AsCoS (No. 31)
functional: HSE06 hybrid DFT
theoretical band gap: 0.8 eV
observed: AsCoS (cobaltite, Pca21): band gap = 0.6 eV (298 K)

BiNaSeTe (No. 160), temperature: 300
functional: Boltzmann equation in PET-MAD, on a structure that the potential relaxed and DFT didn't
mean lattice thermal conductivity at 300 K by the Boltzmann equation in a learned potential: 1.15 W/(m K)
lattice thermal conductivity in its best direction at 300 K by the Boltzmann equation in a learned potential: 1.37 W/(m K)
lattice thermal conductivity in its worst direction at 300 K by the Boltzmann equation in a learned potential: 0.73 W/(m K)
ratio of the best direction's lattice thermal conductivity to the worst's at 300 K by the Boltzmann equation in a learned potential: 1.87
mean lattice thermal conductivity with one isotope of each element at 300 K by the Boltzmann equation in a learned potential: 1.16 W/(m K)
mean width of the phonons, as a share of their frequency, at 300 K by the Boltzmann equation in a learned potential: 5.81 %